r2SCAN meta-GGA gives La2InN3 (C2/c) a distance to the next valence band of 0.00 eV.